1. PtV15 (Pm-3m), neutral vacant vanadium site (site 1 of 4), supercell size: 32 atoms, chemical potential limit: V-rich: r2SCAN meta-GGA ΔEf 2.8 eV
2. As4Ni4Ti3 (I-42m), neutral vacant titanium site (site 2 of 2), 33-atom cell, μi = μi(pure element): GGA-PBEsol ΔEf 3.6 eV
3. Co4PdSe8 (I-4m2), neutral vacant selenium site (4-fold site), 26-atom cell, μi = μi(pure element): GGA-PBEsol ΔEf 2.3 eV
4. Sr2LaNbN4 (Pmn21), neutral N vacancy (site 1 of 3), 32-atom cell, from the pure elements: r2SCAN meta-GGA ΔEf 3.6 eV
5. Co3PdNi3 (R3), neutral Pd-on-Co antisite, 28-atom cell, from the pure elements: GGA-PBEsol ΔEf 0.2 eV
6. Mg3S7Zn4 (Cm), neutral vacant zinc site (site 3 of 4), 42-atom cell, μi = μi(pure element): mBEEF (remark: doubtful: it includes the strain energy of another functional's geometry) ΔEf 4.8 eV
7. BrClRbTl (P4/mmm), neutral native bromine interstitial, 32-atom cell, μi = μi(pure element): PET-OMAD-S (machine-learned potential) ΔEf -0.3 eV
8. CSV2 (R-3m), neutral vacant sulfur site, 28-atom cell, μi = μi(pure element): r2SCAN+D3(BJ) ΔEf 2.6 eV